α-cristobalite SiO2(101) with 4.9 single silanols per nm², reaction O-SiH2(NEt2)* + H2 → O-SiH3* + HNEt2 (co-reactant's ligand exchange; following O-H* + SiH2(NEt2)2 → O-SiH2(NEt2)* + HNEt2; the grafted Si is bonded to one O of the surface), 1.63 nm² cell by HSE06-D3(BJ)//r²SCAN+rVV10 (remark: not checked against measurements) -> reactant E_ad (negative for exothermic adsorption) -0.07 eV, energy of reaction ΔE_r (reactants and products both separated) 0.85 eV, reaction energy from isolated reactants to adsorbed products (before desorption) 0.27 eV, volatile by-product desorption energy 0.57 eV
the reaction Rh(CH2CHCH2)(CO)2(g) + 8 H2O(g) → Rh(s) + 5 CO2(g) + 21/2 H2(g) by ωB97M(2) with measured sublimation enthalpies (remark: the same calculation in ωB97M-V missed its lab check) -> reaction enthalpy ΔH at T = 298 K 1.86 eV
monoclinic HfO2, Sr incorporated on the Hf sublattice complexed with a missing O atom (SrHf–VO), at the O site with 3 Hf neighbors (average distance 2.08 Å), spin moment 0 μB in the +2 charge state and 1 μB in the +1 charge state, with the +2 charge state in a metastable structure by HSE06 (remark: may be a broken-symmetry spin state; one charge is never the lowest (negative U); the host itself traps this carrier about as well) -> E(2+/1+) - E_VBM 0.29 eV, E_CBM - E(2+/1+) 5.43 eV
pristine (0001) facet of β-phase Si3N4, F atom (bonded to Si of the surface; F-surface Si 1.58 Å) of reacted CF4 (split into CF2 (on N) and 2 × F (on Si)), at a coverage of 0.67/nm² by PBEsol ΔSCF on r²SCAN+rVV10 geometries (remark: its lab check passed, but had no case like this; the surface is metastable, as it has a lower form; other products may be lower) -> binding energy E_b of the fluorine 1s level with respect to the vacuum level of the surface without adsorbates (calibrated to one measured line) 691.07 eV
InSb (F-43m) with C on 3.12% of the Sb sites (4.5×10²⁰ cm⁻³), periodic array of neutral dopants, at the undoped r2SCAN+rVV10 lattice by r²SCAN (remark: the same calculation in HSE06 missed its lab check) -> spin-orbit-induced change in the Drude effective mass of the dopant-free host with the same number of holes in rigid bands 25 %
C diffusion along the (21-31) twin boundary in hcp Ru by GGA-PBEsol (remark: the same calculation in r2SCAN missed its lab check) -> activation energy for migration of interstitial C along [-12-1-3] 0.53 eV, migration barrier of the interstitial C (in the plane, perpendicular to [-12-1-3]) 1.50 eV
ring-closed C(CHCH)CCCHCH adsorbed on the aluminum-terminated (100) face of NiAl by rev-vdW-DF2 -> minimum adsorbate–surface C–Al distance 2.02 Å, max. C-C bond length (adsorbate) 1.50 Å
elementary step SiF(CH3)2* + * → Si(CH3)2* + F* on Pt(111) by rev-vdW-DF2 -> transition-state Si–F bond length for the bond being broken 2.64 Å, abs(ν_imag) at the TS, rigid slab 111 cm⁻¹, total net Bader charge of the adsorbed species in the TS geometry 0.45 e, ZPE correction to E_a,fwd -0.05 eV